First-principles data

DFT-r2SCAN predicts that barium calcium zinc germanide (Ba3CaZn4Ge4) (space group C2/m, #12) has a mass per unit volume of 5.300 g/cc, an average distance from each atom to its closest neighbor of 2.813 Å, a lattice constant a of 20.35 Å, a lattice constant b of 4.380 Å, a c of 7.610 Å and a β (conventional cell) of 111.9 deg.
DFT-r2SCAN gives NiPtTe10 (space group C2/m) a mass per unit volume of 7.172 g/cc, an average distance from each atom to its closest neighbor of 2.714 Å, a lattice constant a of 10.39 Å, a lattice constant b of 8.149 Å, a c of 9.834 Å and a β (conventional cell) of 121.8 deg.
DFT-r2SCAN gives CdBe3STe3 (space group R3m) a mass per unit volume of 4.951 g/cc, an average distance from each atom to its closest neighbor of 2.350 Å, a lattice constant a of 8.032 Å, a c of 9.984 Å and an avg. NN distance at the Be site (4 neighbors) of 2.417 Å.
In experiments on ZnAl2S4 (wurtzite, P63mc), the density is 2.727 g/cm³ (prepared at 1100 C, X-ray diffraction). DFT-r2SCAN predicts that zinc aluminum sulfide (ZnAl2S4) (space group P-42m, #111) has a mass per unit volume of 2.854 g/cc, an average distance from each atom to its closest neighbor of 2.279 Å, a lattice constant a of 5.177 Å, a c of 5.374 Å and a S–neighbour distance averaged over the 3 closest atoms of 2.292 Å.